The band of the O-H stretch of OH bonded to Si (one mode per cell) at the reacting site before the step O-SiMe3* + WF6 → O-WF5* + SiMe3F (earlier: SiMe3(NMe2) binds at O-H and loses NMe2 as HNMe2) on α-cristobalite SiO2(101) surface with 4.9 single silanol groups per nm² (cell area 1.6 nm²) was studied in r²SCAN+rVV10 (remark: such values missed their lab check in r2SCAN+rVV10), where its band position (harmonic approximation) equals 3783 cm^-1, its anharmonic frequency (Morse estimate) equals 3595 cm^-1 and its harmonic vibrational frequency upon H-to-D isotopic substitution equals 2755 cm^-1.

The band of the Hf-N stretch of N bonded to two C and Hf (mixed with the rock of CH3 bonded to N; one mode per cell) at the reacting site after the step N-H* + Hf(NMe2)4 → N-Hf(NMe2)3* + HNMe2 on β-Si3N4(0001) (NH2: 6.0 nm⁻², NH: 6.0 nm⁻²) (cell area 1.5 nm²) was studied in r²SCAN+rVV10 (remark: such values missed their lab check in r2SCAN+rVV10; the product may have lower forms; less sure, as it couples to atoms that were held), where its band position (harmonic approximation) equals 528 cm^-1 and its harmonic vibrational frequency upon H-to-D isotopic substitution equals 465 cm^-1.